barium strontium rhodium oxide (BaSr2RhO5) [Immm], (1 0 0) surface plane, 5.7 Å thick film | r²SCAN | average nearest-neighbor distance ⟨d_NN⟩ 2.209 Å | slab thickness between the outermost nuclei 4.241 Å | shortest interatomic distance d_min 1.977 Å
gold germanide (Au8Ge) [I4/mmm], (1 1 0) surface plane, 6.2 Å thick film | r²SCAN | average nearest-neighbor distance ⟨d_NN⟩ 2.858 Å | slab thickness between the outermost nuclei 4.107 Å | shortest interatomic distance d_min 2.844 Å